First-principles data

compound & space group & theory & remark & bulk modulus [GPa] \\
\hline
Cd$_2$SSe & P-4m2 & PET-OMAD-S (machine-learned potential) & - & 55 \\
CSi$_7$ & I-42m & r2SCAN & - & 117 \\
Ba₂CuTeO₆ & I4/mmm & SevenNet-0 (machine-learned potential) & - & 97 \\
CoPdGe$_2$ & P2$_1$ & PET-OMat-S (machine-learned potential) & - & 104 \\
ZrMoCu$_6$ & Pmm2 & EAM (force field) & - & 97 \\
CoCu & P-6m2 & PBEsol & - & 192 \\
Cd$_7$HgSe$_6$Te$_2$ & Amm2 & Stillinger-Weber (force field) & - & 50 \\
NiAg & P-6m2 & EAM (force field) & - & 126 \\
BAl$_2$N$_3$ & P3m1 & PBEsol & - & 231 \\
Co$_3$Pt$_2$Pd$_2$ & I4/mmm & EAM (force field) & doubtful: it relaxed to a cell whose proportions differ from the given one's by over 8% & 232 \\
Heusler MgNi$_2$Sn & - & PET-OMat-S (machine-learned potential) & - & 113 \\
PtNiAl$_3$ & P3m1 & MACE-MPA-0 (machine-learned potential) & - & 147 \\